[r²SCAN] amorphous InGaZnO4 (cooled at 270 K/ps), In atom (bonded to 5 O at 2.02 to 2.31 Å), defect-free, quenched sample 5 (remark: such values missed their lab check, which had only other elements; a learned potential made the glass): C_Q(¹¹⁵In) = 281 MHz, EFG tensor asymmetry = 0.88